LDA predicts that TiNiAl<sub>6</sub> (C2, #5) (remark: doubtful: it includes the strain energy of another functional's geometry) has a ΔE relative to the C2/m ordered structure (50% unlike pairs) of -26.33 meV per atom. PET-OMat-S (machine-learned potential) predicts that Ta2Mo4C3 (C2/m) (C2/m order with 44% unlike pairs) has a ΔE relative to the C2/m ordered structure (50% unlike pairs) of 20.52 meV per atom.